Calculated properties

1. CH₃NC(CH₃)NCH₂_ads → CH₃NC(CH₃)NCH_ads + H_ads step on the Ru/Si-terminated surface of CsCl-type RuSi(110): RPBE//rev-vdW-DF2 (remark: not checked against measurements) reaction energy relative to isolated adsorbed species, without coadsorbate interactions 0.71 eV
2. Rh (Fm-3m), free-standing 0.44 nm diameter [110] nanowire, 3 atoms per repeat: r2SCAN meta-GGA (remark: the relaxation wasn't fully converged; magnetic here, unlike the bulk, perhaps spuriously) N(E_F) 1.25 states/(eV atom)
3. a-In–Ga–Zn–O with cation ratio In:Ga:Zn = 3:1:1, O atom (neighbours Ga at 1.84 Å (which has 4 O), Zn at 1.97 Å (4 O), In at 2.21 Å (6 O)), defect-free, quenched sample 3, 1 eV broadening, energy scale calibrated to ZnO's measured peak: r2SCAN with a full core hole (remark: not checked against measurements; a learned potential made the glass) O K-edge absorption intensity at the top of peak 1 of 4 (as a cross section) 1.01 Mb, O K-edge absorption cross section at the 2nd of 4 peaks 0.75 Mb, O K-edge XANES peak cross-section (peak 3 of 4) 0.73 Mb, O K-edge absorption cross section at the 4th of 4 peaks 0.63 Mb
4. gaseous Al(iBu)Cl2, name: dichloro(isobutyl)aluminium: ωB97M-V//ωB97X-D3(BJ) ionization energy without geometry relaxation 10.25 eV, first adiabatic ionization energy 9.26 eV
5. Li–S pair (neutral atoms, isolated), lowest electronic state found, the interaction energy over the bare nuclei's repulsion: scalar-relativistic r2SCAN (remark: not checked against measurements) Coulomb screening function at an internuclear distance of 0.25 Å 0.291, Coulomb screening function at an internuclear distance of 0.3 Å 0.247, Coulomb screening function at an internuclear distance of 0.35 Å 0.207, Coulomb screening function at an internuclear distance of 0.4 Å 0.172, Coulomb screening function at an internuclear distance of 0.45 Å 0.142, Coulomb screening function at an internuclear distance of 0.5 Å 0.117
6. clean (0001) face of Al₂O₃ in the alpha phase, C atom (bonded to 3 H and C, and to Al of the surface) of intact adsorbed GaEt3, coverage 0.73 per nm²: PBEsol ΔSCF on r2SCAN+rVV10 geometries (remark: its lab check passed, but had no case like this; at best metastable, as a reacted form is lower) carbon 1s ionisation energy referred to the adsorbate-free surface's vacuum level after calibration against a single measured line 290.76 eV
7. amorphous oxide of In and Ga in the atomic ratio 2:1, In atom (neighbours O at 2.02, 2.09, 2.10, 2.19 and 2.29 Å; nearest metal In at 3.22 Å; 2.44 Å from the defect) at an O vacancy (charge +2; the missing O was bonded to 1 In and 2 Ga; nearest metals Ga at 2.1 Å, In at 2.4 Å, Ga at 2.6 Å, In at 3.3 Å and In at 3.3 Å): r2SCAN meta-GGA (remark: such values missed their lab check, which had only other elements; a learned potential made the glass) ¹¹⁵In NQCC (C_Q) -310 MHz, asymmetry η_Q of the quadrupole coupling tensor 0.51
8. IGZO (R3m), magnesium substitutional on indium (Mg(In)), ordered model, charge +1: DFT (PBEsol) Mg self-force constant along the softest principal axis 5.1 eV/Å², middle eigenvalue of the on-site force-constant matrix of Mg 12.3 eV/Å², on-site force constant of Mg along the stiffest direction 12.8 eV/Å²
9. gaseous NiH(acac)⁺, doublet, cation of: (acetylacetonato)hydridonickel: r2SCAN-D4//ωB97X-D3(BJ) ΔE_elec (quartet − doublet) 0.61 eV
10. Si(nPr)Cl3 adsorbed on α-cristobalite SiO2(101) with 4.9 single silanols per nm², coverage 0.61 per nm², intact: r2SCAN+rVV10 nearest nonbonded approach of adsorbate Cl to surface H 2.62 Å, largest Δr(Si–Cl) upon adsorption 0.019 Å
11. bixbyite In2O3 (Ia-3), Al on In's site, S6-symmetric In site, charge +2, no free-carrier scattering, 1e20 defects/cm³: r2SCAN + T-matrix and Boltzmann transport (remark: this method missed its lab check on dopants that give free carriers; the defect's scattering is probably a little low) mode-averaged phonon-defect scattering rate at ν = 0.5 THz 0.15 ns⁻¹, mode-averaged phonon-defect scattering rate at ν = 1 THz 2.9 ns⁻¹, mode-averaged phonon-defect scattering rate at ν = 1.5 THz 23 ns⁻¹, mode-averaged phonon-defect scattering rate at ν = 2 THz 80 ns⁻¹, mode-averaged phonon-defect scattering rate at ν = 3 THz 110 ns⁻¹, mode-averaged phonon-defect scattering rate at ν = 4 THz 120 ns⁻¹
12. gas-phase dissociation InH2Ph → InHPh + H: PBE0-D3(BJ)//ωB97X-D3(BJ) (remark: not checked against measurements) bond strength (BDE, 0 K) 2.93 eV